brownmillerite-type Ca2MnGaO5 [Ima2] | r²SCAN | density 4.31 g/cm³ | energy above competing phases -8 meV/atom | cohesive energy 5.37 eV/atom | states at Fermi level 0.07 per eV per atom
Zr6O2N [Pnnm] | r²SCAN | density 6.84 g/cm³ | energy above competing phases 20 meV/atom | cohesive energy 6.72 eV/atom | states at Fermi level 0.50 per eV per atom
Ca3Al2N4(101) surface [C2/c] | r2SCAN+rVV10 | surface energy 1.34 J/m²
V6CoPd [Pm-3] | r²SCAN | magnetic moment 0.09 μB per atom
SmPtGa4 [Cmcm], (112) surface | RPBE | adsorption energy of C by RPBE 2.79 eV
DyGa [Cmcm] | r2SCAN+rVV10 | density 8.27 g/cm³ | energy above competing phases -38 meV/atom | states at Fermi level 0.55 per eV per atom
HoFe3Ge2 [P63/mmc] | r²SCAN | density 8.41 g/cm³ | energy above competing phases 20 meV/atom | states at Fermi level 0.58 per eV per atom
ZrFeCo [Imma] | r²SCAN | volume 14.4 Å³ per atom
TlYTe4 [P4/nbm], start: HSE06 | G0W0@HSE06 | least direct gap by G0W0 from HSE06 1.87 eV | excess of the least direct gap over the band gap by G0W0 from HSE06 1.05 eV
CdC2O2N2H6I2 [P-1] | r2SCAN+rVV10 | density 3.37 g/cm³ | energy above competing phases 87 meV/atom | cohesive energy 3.86 eV/atom
CsPrSe2 [R-3m], interstitial Au | the study of a defect in HSE06 (in r2SCAN+rVV10's lattice) (remark: 4f levels left out) | defect's donor level by HSE06, below the conduction-band bottom 0.33 eV | defect's acceptor level by HSE06, above the valence-band top 2.29 eV | defect's deepest level by HSE06, from the nearer band edge 0.33 eV
Rb2RuONBr5 [Pnma] | G0W0 with spin-orbit coupling | calculated band gap 3.61 eV
Zn3TeSe2 [Imm2], elements: Se and Zn | r2SCAN+rVV10 (remark: another defect is cheaper) | energy of the cheapest swap of Se and Zn 5.25 eV
sulvanite-type Cu3NbTe4(100) surface | r²SCAN (remark: may be polar) | surface energy 0.53 J/m²
Y3Ir2Si3 [Cmcm] | r²SCAN | formation energy -1.07 eV per atom
Mg16InSn15O48 [R3] | r2SCANh | density 5.65 g/cm³ | energy above competing phases 36 meV/atom
LiSr2Ge3 [Fmmm] | r²SCAN | density 4.43 g/cm³ | energy above competing phases -2 meV/atom | cohesive energy 3.45 eV/atom | states at Fermi level 0.18 per eV per atom
Ga2SiTe [I-42d], (110) surface | r2SCAN+rVV10 | semilocal electron affinity 3.88 eV | semilocal ionisation energy 4.92 eV
ZnBeGe2N4 [I-4], neutral N vacancy | r²SCAN | change of the net moment by a vacancy 1 μB
Pb2HgO2I2 [C2/m], scheme: MBD-FI, parts: layers | HSE06 without dispersion (on r2SCAN+rVV10's structures) | exfoliation energy in HSE06 without a dispersion term 3.3 meV/Å²
Sr2HfS4 [Pbam] | r2SCAN+rVV10 | density 4.64 g/cm³ | energy above competing phases 30 meV/atom | cohesive energy 5.47 eV/atom
Ca8La8NiCo7Nb8O48 [P1] | r2SCAN+U | density 5.72 g/cm³ | energy above competing phases -1 meV/atom
PrTaO4 [P21/c] | HSE (remark: 4f levels left out) | calculated least direct gap 5.30 eV
Mg2Al2O5 [Ima2] | HSE | calculated least direct gap 5.03 eV
Bi3InTa4O16 [P2] | r2SCAN+rVV10 | density 8.98 g/cm³ | energy above competing phases 54 meV/atom | cohesive energy 6.15 eV/atom
La2Pt2O7 [Fd-3m] | HSE | calculated band gap 2.51 eV
Ba3Sn2 [P43212], start: r²SCAN | G0W0@r2SCAN | least direct gap by G0W0 from r2SCAN 0.91 eV | excess of the least direct gap over the band gap by G0W0 from r2SCAN 0.13 eV
Sc3Ga [P63/mmc] | r²SCAN | magnetic moment 0.46 μB per atom
CaBe2Ge2-type SrPd2Sb2 | r2SCAN+rVV10 | density 7.81 g/cm³ | energy above competing phases -26 meV/atom | cohesive energy 4.11 eV/atom | states at Fermi level 0.41 per eV per atom
Nb2W3 [I4/mmm] | r²SCAN | adsorption energy of H2O by r2SCAN -0.75 eV | adsorption energy of NH3 by r2SCAN -1.05 eV | adsorption energy of H2O less that of NH3 by r2SCAN 0.307 eV
Tl2SeS [Fmmm] | an optimally tuned hybrid (PBE-based) | tuned share of exact exchange at short range 22.1 % | spread of the Wannier function that it's tuned on 3.46 Å²
Ti7TaC8 [Fm-3m], neutral carbon monovacancy | r2SCAN with the RPA's correction | energy of a vacancy of the most electronegative element with the RPA's correction 0.59 eV